Computed values

1. AlSbSe5Sr2 in Cmc21, No. 36: r2SCAN+rVV10 quadrupole coupling size (Sb) 149 MHz, highest NQR line (Sb) 44.5 MHz
2. BiLaPd2Sb in P4/nmm, No. 129: DFT-r2SCAN quadrupole coupling size (Bi) 394 MHz, highest NQR line (Bi) 65.7 MHz, field gradient Vzz (Sb) 0.46 ×10²¹ V/m², field gradient's asymmetry (Sb) 0.00, quadrupole coupling size (Sb) 6.00 MHz, highest NQR line (Sb) 1.80 MHz
3. Mg3NiRh2Zn3 in P-62m: DFT-r2SCAN quadrupole coupling size (Zn) 13.0 MHz, highest NQR line (Zn) 3.68 MHz
4. Al4AuGdGe2 in R-3m, No. 166: DFT-r2SCAN quadrupole coupling size (Ge) 15.3 MHz, highest NQR line (Ge) 2.55 MHz
5. B2Cu2N3Y3 in I4/mmm, No. 139: DFT-r2SCAN quadrupole coupling size (B) 1.63 MHz, highest NQR line (B) 0.814 MHz
6. Mn2Na2NiO6 in C2/m, No. 12: r2SCAN+U quadrupole coupling size (Ni) 8.97 MHz, highest NQR line (Ni) 4.55 MHz, field gradient Vzz (Mn) 1.40 ×10²¹ V/m², field gradient's asymmetry (Mn) 0.45, quadrupole coupling size (Mn) 11.2 MHz, highest NQR line (Mn) 3.23 MHz
7. N8Sr3Th3U in R-3m, No. 166: DFT-r2SCAN quadrupole coupling size (Th) 3946 MHz, highest NQR line (Th) 1137 MHz, field gradient Vzz (U) 52.6 ×10²¹ V/m², field gradient's asymmetry (U) 0.00
8. Ba2Zn4InGe3 in P-4m2: DFT-r2SCAN quadrupole coupling size (In) 331 MHz, highest NQR line (In) 55.1 MHz